We ran HSE06 hybrid DFT on Cu1 Mg1 O2 [Cmme] (remark: doubtful: the cells may differ in a second way, such as a distortion that only some of them made, so their differences needn't come from the stated change) and found that its DOS within ~0.4 eV of E$_F$ is 0.170 states/eV per atom.
When Fe3Ni2 [Pmna] is calculated with PBEsol+DMFT, the maximum dynamically screened moment of a d shell in the paramagnetic state is 2.136 μB and the maximum instantaneous local moment of a d shell is 2.539 μB.
When a neutral Ga interstitial in InGa$_3$Al$_3$Sb$_7$ [Imm2] (28-atom cell) is calculated with HSE06 hybrid DFT (remark: doubtful), the theoretical widest band gap in the vicinity of the Fermi level is 0.721 eV.
When a (110)-oriented CoPt$_4$Ni surface [P4/mmm] (3.8 Å film) is calculated with HSE06 hybrid DFT (remark: doubtful), the E$_{vac}$ − E$_F$ is 5.27 eV.
When TiHf$_2$NbO$_8$ [Cmmm] is calculated with MS-PBEl, the max. atomic spin moment m$_s$ is 0.824 μB.
We ran r2SCAN meta-GGA on a (0001)-oriented MnNi$_3$ surface [R$\bar{3}$m] (16.2 Å film) and found that its specific surface energy is 2.11 J m-2.
We ran optB86b-vdW on NbRu$_5$ [Cmmm] and found that its theoretical energy gap is 0.00 eV.
We ran r2SCAN+SOC on a (10$\bar{1}$0)-oriented CaLa$_2$Te$_3$ surface [P$\bar{3}$m1] (15.5 Å film) and found that its specific surface energy is 0.95 J m-2.
When a sheet of V2CdCl6 [C2/m] (1 layer) is calculated with r2SCAN+rVV10 (remark: not the ground state; doubtful), the hole conductivity effective mass (directional harmonic mean) is 4.243 mₑ.
We ran HSE06 hybrid DFT on KZnP [P$\bar{6}$m2] and found that its unit cell dimension a is 4.082 Å and its unit-cell parameter c is 5.156 Å.
We ran DFT (PBEsol) on a neutral Mn vacancy defect (next to 2 Co, 9 Ni and 1 Pt) in Mn$_3$Co$_2$Pt$_2$Ni$_5$ [Pm] (24-atom cell) and found that its DOS within ~0.4 eV of E$_F$ is 1.400 states/eV per atom, its DOS spin polarization near E$_F$ is -0.39 %, its net spin magnetization integrated over the cell is 25.96 μB and its max. atomic spin moment m$_s$ is 2.931 μB.
We ran DFT (PBEsol) on a (100)-oriented SrCuRhSb$_2$ surface [P4/nmm] (4.5 Å film) and found that its specific surface energy is 0.69 J m-2.
We ran r2SCAN+SOC on a (110)-oriented AgInSn$_2$ surface [P4/mmm] (11.7 Å film) and found that its DOS within ~0.2 eV of E$_F$ is 0.425 states/eV per atom.
When a (100)-oriented Ta$_4$NbGe$_3$ surface [I4/mcm] (10.1 Å film) is calculated with r2SCAN meta-GGA, the ⟨d$_{NN}$⟩ is 2.627 Å, the film thickness measured between the outermost atomic centers is 9.087 Å and the separation of the closest pair of atoms is 2.568 Å.
When a Bi-on-Cd substitution in CdSiP$_2$ chalcopyrite (1 in 10) is calculated with HSE06 hybrid DFT, the ΔE$_{sub}$ is 2.65 eV.
When a (100)-oriented Nb$_2$W$_2$Mo$_3$ surface [C2/m] (5.0 Å film) is calculated with r2SCAN meta-GGA, the specific surface energy is 3.26 J m-2.